## fluorinated ZnO(10-10) in the wurtzite structure, 11.9×10¹⁴ F/cm², reaction Zn* + PEt3(g) → Zn(PEt3)* at a top Zn atom (originally bonded to 4 F and 1 O), periodic surface cell, 1.34 nm² in area
RPBE//r2SCAN+rVV10 results
remark: not checked against measurements; a state may be metastable; the surface is metastable, as it has a lower form
ΔE_rxn for the ligand-uptake step: 0.16 eV

## intermetallic PdHg [P2_13], r²SCAN geometry
r2SCAN+SOC results
product of bulk resistivity and electron mean free path, ρ₀λ, for constant mean free path: 13.9 ×10⁻¹⁶ Ω m²